DFT results

A (001) film of Ta2WSi6 (about 13 Å thick ({0001} on the underlying hexagonal axes)) was studied in revPBE, where its electronic DOS in a window of about ±0.2 eV centered on the Fermi energy equals 0.571 states/eV per atom.
Within PBE, a (112̄0) slab of AlGaIn₂N₄ [P3m1] (t_film = 6.7 Å) is found to have a surface formation energy of 1.24 J m⁻².
Within r2SCAN+rVV10, Bi-I (remark: doubtful) is found to have an electronic DOS in a window of about ±0.4 eV centered on the Fermi energy of 0.137 states/eV per atom.
A (110) slab of zinc-blende HgSe (t_film = 8.8 Å) was studied in WC, where its E_vac − E_VBM equals 5.37 eV. Measurements on HgSe (F-43m) find an ionisation energy of 5.8 eV (photoelectric threshold).
The (110) surface of Zr3Si [P42/n] (7.7 Å film) was studied in r2SCAN, where its surface formation energy equals 1.83 J m⁻².
Within PET-OMAD-S (machine-learned potential), Al₂As₃Ga₄NP₂ [C2] is found to have a volume of 19.4 Å^3/atom.
Within r2SCAN, Bi_Sn in zinc-blende CSn [F4̄3m] (sublattice concentration 1/16) is found to have a cell parameter a of 5.082 Å, an average distance from the dopant site to its 4 nearest neighbors of 2.352 Å and a relative variation of the volume per atom of 1.842 %.
Within PBEsol, AgAl [P6̄m2] is found to have an enthalpy of formation of -0.08 eV/atom.
Within PBEsol, a (010) slab of GeTa₂Te [Imm2] (t_film = 7.2 Å) is found to have a workfunction of 4.38 eV.
Within optB88-vdW, V_Pt⁰ in MgO₂Pt [R3̄m] (28 atoms/cell) is found to have an electronic DOS in a window of about ±0.4 eV centered on the Fermi energy of 0.820 states/eV per atom.
Within r2SCAN, a (112̄0) slab of HgMgO₄Zn₂ [P3m1] (t_film = 6.7 Å) is found to have a calculated band gap Eg of 1.27 eV.
Within PBEsol, a (001) slab of C54 Si₂Ti [Fddd] (t_film = 12.7 Å) is found to have an avg. NN distance rNN of 2.506 Å, a film thickness t from the outermost nuclear positions of 10.64 Å and a closest atom–atom distance of 2.485 Å.